First-principles data

Calculations on a surface Zr atom (bonded to 6 O, and to N of the adsorbate; 1.4 Å below the adsorbate-free surface's top heavy atom; one of 2 alike) beside intact adsorbed benzotriazole on bare monoclinic ZrO2(-111) (coverage 0.75 per nm²) with PBEsol ΔSCF on r2SCAN+rVV10 geometries (remark: its lab check passed, but had no case like this; less sure for a transition metal in a compound) yield a core-level Zr 3d5/2 binding-energy shift (relative to the substrate's own line) of 0.05 eV.